Calculated properties

According to HSE06-D3(BJ)//r2SCAN+rVV10, HfCl4 adsorbed on a full inhibitor layer of p-toluidine (bound by toluidine + OH* → C7H8N* + H2O; 4.2 per nm²) on amorphous HfO2 with 6.7 OH per nm² (1.19 nm² cell) (remark: not checked against measurements; one patch of a glass that a learned potential made) has a molecular adsorption energy (negative if bound) of -0.50 eV.